First-principles data

Compound & Symmetry & Case & Method & Remark & Result \\
\hline
S diffusion along the coincidence interface of Cu(111) with two sheets of 2H-MoS2 & - & matched at 19:12 surface cells, rotated by 6.6°, MoS2 strained by -0.2% and -0.2% & RPBE+D4 & the same calculation in r2SCAN missed its lab check; an idealized interface & segregation energy relative to the most stable site in bulk Cu (negative = favourable) -0.91 eV \\
decomposition of SiBr$_{3}$I* into SiBr$_{3}$* and I* over the Mo/Si-terminated (110) facet of MoSi$_{2}$ in its tetragonal phase & - & - & harmonic transition-state theory on RPBE//rev-vdW-DF2 & the barrier may be too low, as DFT didn't follow the whole path & log10 of the forward rate constant in s⁻¹ at 200 °C 9.2; log10 of the forward rate constant in s⁻¹ at 300 °C 9.8; log10 of the forward rate constant in s⁻¹ at 400 °C 10.1; common logarithm of the rate constant of the back reaction in s⁻¹ per site, at 300 °C and unit coverages 4.2; common logarithm of the reaction probability per molecule striking the surface from the gas at 300 °C 0.0 \\
an O vacancy near the interface of amorphous Al2O3 on bixbyite In2O3(001) & - & 4.1 Å into the amorphous Al2O3 from interface 2, at a site bonded to 3 Al, Fermi level at the VBM of bixbyite In2O3, against O2 molecules & r²SCAN & one site in one model; a nearby site is lower; a lower state of another sort isn't counted; not converged with the cell's size; a lower structure may be missing; not checked against measurements & defect formation energy in charge state +2 -0.33 eV \\
Al$_{0.25}$Ga$_{0.75}$N(0001) with an overlayer of Al$_{2}$O$_{3}$ & - & N dangling bond (backed by three Al) (charge -1; 1.3 Å into the Al0.25Ga0.75N from the interface at the N face (000-1) of Al0.25Ga0.75N; nearest its centre are N at 0.0 Å, Al at 1.8 Å and Al at 1.8 Å) in a stack & PBEsol on HSE06 geometries & atoms' shifts narrowly missed their lab check; one small model of the interface; the glass has partly ordered & change in initial-state N 1s binding energy caused by the defect at one atom 0.0 Å from its centre -2.11 eV; initial-state contribution to the defect-induced Al 2p binding-energy shift ΔE$_{B}$, averaged over 2 atoms 1.8 Å from the defect center (algebraically lower of 2 distinct shifts at that distance) -0.86 eV; initial-state Al 2p core-level shift (CLS) in binding energy due to the defect for a single atom at 1.8 Å from its centre (higher in value of 2 inequivalent sites there) -0.79 eV; change in initial-state Al 2p binding energy caused by the defect at one atom 2.7 Å from its centre -0.35 eV; mean defect-induced chemical shift of the nitrogen 1s binding energy (initial state, 3 atoms at 2.9 Å from the defect centre) -0.57 eV; change in initial-state N 1s binding energy caused by the defect at one atom 3.1 Å from its centre -0.38 eV \\
hydrolysis of SiF$_{3}$–OSi(OH)F$_{2}$ (a cluster mimicking SiO$_{2}$) at the Si–O bond promoted by H$_{3}$PO$_{4}$(aq) & - & 3 further explicit waters, etchant at 1 mol/L, an alternative to the lowest path found, associative path & r2SCAN-D4/SMD//B3LYP-D4 & this method missed its lab check; rough, as a constrained structure stands in for a saddle & overall free-energy barrier ΔG‡ (25 °C, largest climb from the reactants or any earlier minimum) 51.2 kJ mol⁻¹ \\
amorphous In-Ga oxide (In:Ga = 1:2) & - & In atom (neighbours O at 2.01, 2.13, 2.14, 2.18 and 2.53 Å; nearest metal Ga at 3.06 Å; 3.88 Å from the defect) at an O vacancy (charge +2; the missing O was bonded to 2 In and 2 Ga; nearest metals In at 2.0 Å, Ga at 2.3 Å, Ga at 2.4 Å, In at 2.5 Å and In at 3.5 Å) & r2SCAN ΔSCF & not checked against measurements; a learned potential made the glass; without the cell's charged background, about 0.2 eV higher per unit of positive charge & In 3d BE shift vs. mean In BE of the defect-free film 0.20 eV \\
RP Ba$_{4}$Hf$_{3}$O$_{10}$ & - & (001) film at 0% biaxial strain, space group I4/mmm & DD-PBE0 on r2SCAN+rVV10 geometries & not checked against measurements & calculated energy gap 5.64 eV \\
amorphous In-Ga-Zn oxide (In:Ga:Zn = 2:1:3) & - & H atom (of a hydroxyl; nearest O at 0.964 and 2.39 Å; its O has In at 2.16 Å (which has 6 O), In at 2.22 Å (5 O), Zn at 2.28 Å (5 O)) at interstitial H (charge +1; as a hydroxyl; nearest metals In at 2.7 Å, In at 2.8 Å, Zn at 2.8 Å, Zn at 2.8 Å and Ga at 3.1 Å) & HSE06 on r2SCAN geometries & such values missed their lab check, which had only other elements; a learned potential made the glass; includes a lasting rearrangement of the glass & ²H NMR quadrupolar coupling parameter C_Q 0.309 MHz; η$_{Q}$ 0.03 \\
α-cristobalite SiO$_{2}$(101) with 4.9 F per nm² and adsorbed ClF$_{3}$ & - & coverage 0.61 per nm², intact & r2SCAN+rVV10 & - & Q$_{Bader}$(adsorbate), net -0.03 e; shift in the local vacuum level above the surface upon adsorption 0.06 eV \\
perovskite SrZrO$_{3}$ supercell of 8 formula units with 1 Sr replaced by Zr and another 1 Sr removed & - & lowest arrangement found, stress-free, space group Pmm2, pseudocubic axes a ≤ b ≤ c, single domain at 0 K and fixed strain & r2SCAN+rVV10 with PBEsol's Born charges and ε∞ & not checked against measurements; the cell is polar, so this may be a frozen ferroelectric's response & relative permittivity ε$_{r}$ in the a direction from the D–E chord between ±1 MV/cm 43.0; a-axis polarisation induced by a field of 1 MV/cm 3.72 μC/cm2; capacitive energy density at an a-axis electric field of 1 MV/cm 1.84 J/cm³ \\
Si migration along the Σ5 (210)[001] symmetric tilt grain boundary in fcc Al & - & - & r²SCAN & this method missed its lab check & diffusion activation energy along [001], including any defect formation 0.62 eV; diffusion activation energy along [1-20], including any defect formation 1.01 eV; activation energy in the easiest direction minus the bulk value -0.73 eV; E$_{a}$,gb(min) − E$_{a}$,bulk + ΔE$_{seg}$ -1.07 eV \\
non-crystalline Al$_{2}$O$_{3}$ layer over a non-crystalline InGaZnO$_{4}$ underlayer & - & Ga atom (bonded to 3 O at 1.87 to 1.96 Å and 1 Zn at 2.45 Å; 1.5 Å from the defect's centre; 0.5 Å into the amorphous InGaZnO4 from the interface) at an O vacancy (charge 0; 0.2 Å into the amorphous InGaZnO4 from the interface) in a stack & r2SCAN ΔSCF on HSE06 geometries & atoms' shifts narrowly missed their lab check; one small model of the interface & Ga 2p core-level shift relative to the same atom in the defect-free structure -0.70 eV \\
P_Si–H complex near the Si(001)/Si$_{4}$O$_{5}$N$_{2}$ interface & - & 3.5 Å into the Si from interface 1 & TASK & one site in one model; its depth differs with its charge; the same calculation in HSE06 missed its lab check & thermodynamic transition level ε(+2/0) relative to the Si valence band maximum 0.08 eV \\
a free-standing (100) film of 6 cation layers cut from polar orthorhombic (Pca21) Hf0.5Zr0.5O2 & - & polar axis c, Hf and Zr in alternate planes, 1×2 cell, bare, doped with 1 Ce for Hf per 51 Å² cell, dopants in the middle layers & PBEsol on r2SCAN+rVV10 geometries & not checked against measurements; its sign can depend on which middle layer the dopants took & change in vacuum level difference upon doping (initially higher-E$_{vac}$ face minus initially lower-E$_{vac}$ face) 0.04 eV \\
step CH$_{3}$CH$_{2}$I* → CH$_{3}$CHI* + H* on hfac-precovered Ir(111) (1.9 hfac/nm²) & - & 1.61 nm² cell, hfac: hexafluoroacetylacetonate & r2SCAN+rVV10//rev-vdW-DF2 & not checked against measurements & ΔE$_{r}$ (each adsorbed species calculated separately) 0.02 eV \\
OH-terminated amorphous InGaZnO$_{4}$ (6.9 OH nm⁻²) & - & band of the rock of CH3 bonded to Si (the highest in wavenumber of 3 such; 3 modes per cell) at the reacting site after the step O-H* + SiMe3(NMe2) → O-SiMe3* + HNMe2, 1.2 nm² cell & r2SCAN+rVV10 & not checked against measurements; one small patch, and a learned potential made the glass; the product may have lower forms & out-of-plane IR intensity per cell 60 km/mol \\
a Ge dangling bond (backed by two Si and one Ge) near the interface of SiO2 on relaxed Si0.5Ge0.5(001) & - & 0.9 Å into the Si0.5Ge0.5 from interface 1, total charge 0, reaction: Ge-H + H′2 → Ge-H′ + HH′ & r2SCAN+rVV10 & one path at one site in one model; HSE06 and r2SCAN have different tops; the same calculation in HSE06 missed its lab check & activation barrier in the forward direction 3.33 eV; energy of the transition state relative to the final state 3.33 eV \\
amorphous oxide with a metal composition of In:Ga:Zn = 1:3:2 & - & O atom (bonded to 2 Ga and 1 Zn; 3.01 Å from the defect) at an O vacancy (charge +2; the missing O was bonded to 2 Ga and 1 Zn; nearest metals Ga at 1.9 Å, Zn at 2.6 Å, Ga at 2.6 Å, Ga at 3.3 Å and Zn at 3.4 Å) & r²SCAN & such values missed their lab check; a learned potential made the glass & ¹⁷O quadrupolar coupling constant C_Q 4.00 MHz; η$_{Q}$ 0.78 \\
Nb2N & P-31m & K migration by the vacancy mechanism, on Nb's site, paired with a vacancy of Nb & r²SCAN & this method missed its lab check & extrinsic diffusion activation energy (fixed vacancy concentration) 2.95 eV \\
COOH adsorbed on Mo(110) precovered with 2.3 (EtCp) per nm² & - & 1.75 nm² cell & RPBE//rev-vdW-DF2 & the same calculation in rev-vdW-DF2 missed its lab check on clean surfaces; the clean surface's cell may differ in width & change in adsorption energy relative to the clean surface (positive = weaker binding) 0.62 eV \\
a 2-atom Nb cluster on Ta(110) & - & lowest form found, unreacted with the surface & GGA-PBEsol & the same calculation in r2SCAN+rVV10 missed its lab check & E$_{b}$/n relative to isolated adatoms (positive = attractive) 0.40 eV; E_(N−1) + E$_{1}$ − E$_{N}$ (adsorbed clusters and isolated adatom) 0.79 eV; excess energy per atom relative to the bulk metal 0.80 eV \\
amorphous oxide with a metal composition of In:Ga:Zn = 10:1:1 & - & In atom (bonded to 6 O at 2.10 to 2.34 Å), defect-free, quenched sample 7 & r²SCAN & such values missed their lab check, which had only other elements; a learned potential made the glass & ¹¹⁵In NMR quadrupolar coupling parameter C_Q 128 MHz; η$_{Q}$ 0.72 \\
bixbyite In$_{2}$O$_{3}$ & - & $\mathrm{As_{O}}$, net spin 1 μB at charge +2 and 0 μB at charge +1 & HISS & it has rearranged away from the named sites; one charge is never the lowest (negative U); such barriers missed their lab check, and real ones can be far lower & classical activation energy for electron capture at charge +2, from the CC diagram 0.12 eV; E$_{b}$ (Marcus), electron capture, q = +2 0.13 eV \\
surface reaction Al(N(CH$_{3}$)$_{2}$)2F(ads) → Al(N(CH$_{3}$)$_{2}$)2(ads) + F(ads) on Ni$_{2}$Al$_{3}$(10-11) with Al termination & - & - & rev-vdW-DF2 & - & d(Al–F) at the transition state for the bond being cleaved 3.33 Å; abs(ν$_{imag}$) at the TS, rigid slab 82 cm-1; ΔE$_{ZPE}$‡ for the forward reaction -0.02 eV \\
zinc-blende SiGe & F-43m & Ag on Si's site, an ordered alloy, charge -2, spin 1/2, about C1 symmetry, nucleus: Ge with 3 Si at 2.36 to 2.40 Å and 1 Ag at 2.46 Å, 3.93 Å from the atom with the most spin & r2SCAN on HSE06 geometries & - & Voronoi atomic spin population ρ 0.091 electrons \\
reaction Pt(CH3)2(cod)(g) + 10 H2O(g) → Pt(s) + 10 CO(g) + 19 H2(g) & - & cod: 1,5-cyclooctadiene & RPBE//rev-vdW-DF2 & this method missed its lab check, putting depositions too far uphill & E$_{elec}$(products) − E$_{elec}$(reactants) 15.93 eV; Gibbs free energy of reaction at 200 °C and 1 bar partial pressure of each gas 0.61 eV; Gibbs free energy of reaction at 300 °C and 1 bar partial pressure of each gas -1.75 eV; Gibbs free energy of reaction at 400 °C and 1 bar partial pressure of each gas -4.14 eV \\
gas-phase dissociative ionization e⁻ + Hf(NMe2)(OEt) → Hf(OEt) + NMe2⁺ (rearranged) + 2 e⁻ & - & - & CCSD(T)//ωB97X-D3(BJ) & not checked against measurements & minimum energy thermochemically required for the reaction at 0 K 9.71 eV \\
the aqueous cleavage of the In-N bond of InCl2(H2O)-NHIn(OH)2(H2O) (a cluster model of InN) by H3PO4 & - & 3 further explicit waters, etchant at 1 mol/L, a path on which the metal first binds the new group & PBE0-D3(BJ)/SMD//B3LYP-D4 & this method missed its lab check; the metal has fewer neighbors than in many solids, so may react far more easily than its film; the metal may hold too few waters; ωB97M-V's barriers on metals are below measured ones; forms with a further bridge, which can be much lower, were left out & overall free-energy barrier ΔG‡ (25 °C, largest climb from the reactants or any earlier minimum) 68.2 kJ mol⁻¹; log10 k (Eyring, per bond, k in s⁻¹, 25 °C, 1 M etchant) 0.8 \\
WC & P-6m2 & free-standing 3.03 nm thick (10-10) film, 24 atomic layers, unlike faces with the top one C-terminated & PBEsol on rescaled r2SCAN geometries & not checked against measurements & energy per atom relative to the bulk crystal at 0 K 0.171 eV atom⁻¹; excess energy per unit nominal surface area at 0 K 4.01 J m-2 \\
the aqueous cleavage of the Si-Cl bond of Si(SiH3)3-Cl (a cluster model of silicon after a halogen's etch) by OH⁻ & - & 6 further explicit waters, etchant at 1 mol/L, direct path with no adduct & r2SCAN-D4/SMD//B3LYP-D4 & this method missed its lab check; the change with temperature is unreliable; rough, as its top isn't a saddle & log10 k (Eyring, per bond, k in s⁻¹, 80 °C, 1 M etchant) 6.9 \\
wurtzite GaN & P6$_{3}$mc, no. 186 & nearest-neighbor $\mathrm{As_{N}}$–$\mathrm{Fe_{Ga}}$ pair, charge 0, spin 5/2, about C3v symmetry, nucleus: Ga with 4 N at 1.96 to 1.97 Å, 5.62 Å from the atom with the most spin & HSE & - & ⁶⁹Ga quadrupole coupling constant 5.92 MHz; quadrupolar asymmetry parameter η$_{Q}$ 0.00; Voronoi atomic spin population ρ 0.005 electrons; integrated s spin density inside the atomic PAW sphere -0.001 electrons; l = 1 component of the spin population in the atom's PAW sphere -0.001 electrons; d-orbital spin population in the atom's PAW sphere 0.001 electrons \\
Zn2SnO4 (P4122) with W on 6.25% of the Sn sites (7.7×10²⁰ cm⁻³) & - & periodic array of neutral dopants, at the undoped r2SCAN lattice, no spin-orbit coupling & r²SCAN & not checked against measurements; dopant states pin the Fermi level, so the carrier count is an estimate & electron–dopant coupling strength (RMS matrix element × cell volume, Δk = 0.63 Å⁻¹, 1.11 eV from the CB edge) 46 eV Å³ \\